{"formula": "Si(111), with one H on each top Si atom", "case": "etch step (*Si)3Si(OH) + H2O(g) + NH3(g) → (*Si)2Si(OH)2 + *SiH + NH3(g) (H2O breaking the Si-Si back bond, with NH3 as the proton's relay), 1.15 nm² cell", "xc": "r2SCAN+rVV10", "remark": "the saddle covers only part of the step", "Si-O distance at the transition state (a bond that the reaction forms) [Å]": 1.72, "N-H distance at the transition state (a bond that the reaction forms) [Å]": 1.01, "Si-H distance at the transition state (a bond that the reaction forms) [Å]": 1.82, "O-H distance at the transition state (a bond that the reaction breaks) [Å]": 2.65, "N-H distance at the transition state (a bond that the reaction breaks) [Å]": 1.51, "Si-Si distance at the transition state (a bond that the reaction breaks) [Å]": 2.75}
{"formula": "OH-covered a-SiO2 with 4.1 OH sites per nm²", "case": "reaction O-SiH2Me* + H2O → O-SiHMe(OH)* + H2 (co-reactant's ligand exchange; following O-H* + SiH3Me → O-SiH2Me* + H2; the grafted Si is bonded to one O of the surface), 1.45 nm² cell", "xc": "r2SCAN+rVV10", "remark": "one patch of a glass that a learned potential made", "Si-O distance at the transition state (a bond that the reaction forms) [Å]": 1.79, "H-O distance at the transition state (a bond that the reaction forms) [Å]": 1.43, "H-H distance at the transition state (a bond that the reaction forms) [Å]": 1.03, "O-H distance at the transition state (a bond that the reaction breaks, shorter of two) [Å]": 1.05, "O-H distance at the transition state (a bond that the reaction breaks, longer of two) [Å]": 1.19, "Si-H distance at the transition state (a bond that the reaction breaks) [Å]": 1.74}